According to PBEsol+DMFT, ScZrV₂Bi₂ in No. 107 (in the unit cell of ScZrV₂Sb₂) has a largest local d moment surviving at long times in the paramagnet of 0.356 μ_B, a maximum equal-time d-shell moment of 1.934 μ_B and a m*/m_band of 1.321.

According to r²SCAN+rVV10, HgGaI in No. 156 has a volume of 31.4 A^3/atom.

At the HSE06+BSE level, MgAl₂O₄ in No. 63 shows a binding energy Eb of the lowest-energy direct exciton of 0.634 eV, a lowest dipole-allowed exciton energy of 6.492 eV and a refractive index at 589 nm including excitonic effects of 1.758. Experiment gives MgAl2O4 (spinel, Fd-3m) a refractive index of 1.727 (at 589 nm, depends strongly on impurities).

At the DFT-HSE06 level, ordered Sc₀.₂Ga₀.₄Al₀.₄N in No. 160 ((0001) plane strained biaxially by -1%) shows a volume of 11.4 A^3/atom.

At the rev-vdW-DF2 level, Ba₂SnPbO₆ in No. 225 shows a polycrystalline shear modulus in the Voigt-Reuss-Hill approximation of 80.70 GPa, a Young's modulus (Voigt–Reuss–Hill average) of 198.8 GPa, a highest zone-center phonon frequency of the computed cell of 714.2 cm⁻¹, a ν_VRH of 0.232, a vL (polycrystal) of 5.520 km/s and a transverse acoustic velocity vT in polycrystalline form of 3.261 km/s.

According to PET-OMat-S (machine-learned potential), NaAlSe2 in R3m has a minimum optical phonon frequency ω_min at the Γ point (imaginary modes negative) of 102.0 cm⁻¹, an average lattice thermal conductivity at room temperature of 2.679 W/m·K, a phonon thermal conductivity κph in the plane normal to c at room temperature of 3.287 W/m·K, a κL,c(300 K) of 1.464 W/m·K and an isotropic average of the lattice thermal conductivity tensor at room temperature in the absence of isotopic disorder of 2.701 W/m·K.

At the DFT-HSE06 level, LaAsO₄ in No. 141 (remark: without LO-TO splitting) shows a highest phonon wavenumber at q = 0 (without LO–TO splitting) of 872 cm⁻¹.

At the DFT-r2SCAN level, AuAt in No. 216 shows a density ρ of 9.200 g/cm^3, an average distance from each atom to its closest neighbor of 2.879 angstrom, a cell parameter a of 6.648 angstrom and an average nearest-neighbor distance at the 4-coordinate Au site of 2.879 angstrom.

According to DFT-PBEsol, ordered Cd₀.₂₅Zn₀.₇₅Te₀.₂₅S₀.₂₅Se₀.₅ in No. 38 has a volume of 24.3 A^3/atom.

According to PBEsol0+SOC, Tl₂LiAgThO₄ in No. 8 has a volume of 18.8 A^3/atom.

At the MS-PBEl level, Au₂Ag₂Al in No. 139 shows a DOS near EF (about ±0.2 eV) of 0.257 states/eV per atom.

According to DFT-PBEsol, Mg2TaAlB8 in P6/mmm has an elastic constant C33 of 378.1 GPa, an elastic constant C44 of 74.78 GPa, a ν_VRH of 0.186, a vL (polycrystal) of 8.677 km/s, a transverse acoustic velocity vT in polycrystalline form of 5.390 km/s and a θD from the mean sound velocity of 847.8 K.